Calculated properties

The reaction C=C + HCl → C(Cl)-CH of one molecule with one C=C bond in hydrogenated amorphous carbon (a-C:H) with 36% H (modelled as C96H54) (at one 1.37 Å bond picked for a low product, with the attacked C bonded to 1 H and 2 C, and the double bond's other C to 3 C at angles of 108° and 127° to the bond) was studied in r²SCAN+rVV10 (remark: the glass is a bond-switching model), where its ZPE(products) − ZPE(free reactant molecule) − ZPE(empty glass) equals 0.20 eV.

The ligand transfer Cl* + Hdmae → dmae* + HCl (dmae = 2-dimethylaminoethoxide), which hands dmae to a top Hf atom (originally bonded to 4 O and 3 Cl) on Cl-terminated m-HfO2(-111) (9.2 Cl nm⁻²) (simulation cell with a 1.31 nm² cross-section parallel to the surface) was studied in r²SCAN+rVV10 (remark: a far lower form of the product probably exists; includes the strain of a crowded layer), where its ΔZPE of reaction (separated reactants → separated products) equals -0.04 eV.